{"formula": "amorphous Si3N4 with 4.3 NH2 and 4.3 NH per nm²", "case": "reaction [C4H6O2]H* + RuO4 → [C4H6O2]ORuO2(OH)* at a full inhibitor layer of butanoic acid (bound by nPrCOOH + NH2* → C4H7O2* + NH3; 4.3 per nm²), less one molecule per cell,, 1.16 nm² cell, gas at 10 Pa", "xc": "transition-state theory on HSE06-D3(BJ)//r2SCAN+rVV10", "remark": "not checked against measurements; its edge-sharing tetrahedra may be unusually reactive; its electronic state is in doubt; one patch of a glass that a learned potential made; the slab has a lower form; with estimated vibrations", "Arrhenius activation energy of the reaction from the adsorbed state (250 °C) [eV]": 0.82, "log10 of the rate constant of the reaction from the adsorbed state in s⁻¹ (250 °C)": 4.4, "log10 of the reverse rate constant in s⁻¹ (250 °C)": -9.3, "log10 of the reaction probability per collision (250 °C)": -8.4}
{"formula": "L12 Pd3Sn", "case": "r2SCAN structure", "xc": "LAK + Boltzmann transport with a constant mean free path", "remark": "the same calculation in r2SCAN missed its lab check", "apparent carrier density from the size of the mean Hall coefficient at 295 K [×10²² cm⁻³]": 0.202, "Hall mobility at 295 K per nm of mean free path [cm²/(V s)]": 8.54}
{"formula": "monoclinic ZrO2", "case": "vacancy–H defect pair (V_Zr–H_i), in its lowest form at each charge", "xc": "DD-r2SCAN", "remark": "not checked against measurements", "lowest principal value of the elastic dipole (positive if it expands the crystal) (charge -3, Fermi level at the valence band top) [eV]": 2.4, "middle principal value of the elastic dipole (positive if it expands the crystal) (charge -3, Fermi level at the valence band top) [eV]": 4.1, "highest principal value of the elastic dipole (positive if it expands the crystal) (charge -3, Fermi level at the valence band top) [eV]": 16.8}
{"formula": "aluminum-doped 4H-SiC (P6_3mc) with [Al_C] = 7.6×10²⁰ cm⁻³ (1.56% of that sublattice)", "case": "periodic array of neutral dopants, site beside 4 Si (hexagonal), at the undoped r2SCAN lattice, site symmetry 3m, no spin-orbit coupling", "xc": "r²SCAN", "remark": "not checked against measurements; another form is close in energy, and other methods may prefer it", "band velocity relative to the undoped band's (corrected for the array's band folding, valence band, at the level that one hole per dopant would reach)": 0.92, "spectral weight kept by the unfolded band (valence band, at the level that one hole per dopant would reach) [%]": 80, "share of the band on Al (valence band, at the level that one hole per dopant would reach) [%]": 0.3, "share of the band on the replaced atom before doping (valence band, at the level that one hole per dopant would reach) [%]": 1.2}
{"formula": "bimolecular oxidative-addition reaction between IrCl(CO)2(g) and SiH2Cl2(g) producing Ir(SiH2Cl)Cl2(CO)2(g)", "xc": "ωB97X-D3(BJ)", "activation entropy at 298 K and 1 bar (from separated reactants, singlet path) [J/(mol K)]": -191.4, "zero-point contribution to the activation enthalpy (from separated reactants, singlet path) [kJ/mol]": 3.1}
{"formula": "zinc-blende SiGe", "sg": "F-43m", "case": "Sb on Si's site next to a vacancy of Ge, an ordered alloy, net spin 1 μB at charge 0 and 0 μB at charge -1", "xc": "DD-r2SCAN", "remark": "the same atoms are lower as another defect; may be a broken-symmetry spin state; it has rearranged away from the named sites", "mass-weighted displacement ΔQ between the charge states (0/-1) [amu^½ Å]": 8.86, "largest displacement of an atom between the charge states (0/-1) [Å]": 0.64}
{"formula": "interstitial Ir impurity in carbon-doped silicon oxide (SiCOH) with 2 CH3 per 3 Si", "case": "charge 0, mean over cells", "xc": "r2SCAN+rVV10 on r2SCAN geometries", "remark": "not checked against measurements; the glass is a bond-switching model; a saddle is unconfirmed; a lower path may be missing", "barrier to migrate 10 Å from its lowest site [eV]": 2.40}
{"formula": "Si4O5N2 (amorphous)", "case": "one CO2 molecule, at one cell's bottleneck, in a ring of 6 Si, 3 N and 3 O atoms, centred 1.77 Å from the nearest atom of the undisturbed glass, closest contact C to O 2.40 Å", "xc": "r2SCAN on r2SCAN+rVV10 geometries", "remark": "not checked against measurements; a learned potential made the glass; for the intact gas, which may also react with the glass", "barrier to permeation (highest point of the easiest path through the glass, relative to the free gas) [eV]": 1.71, "barrier to diffusion (highest point of the easiest path through the glass, relative to the lowest site) [eV]": 1.86}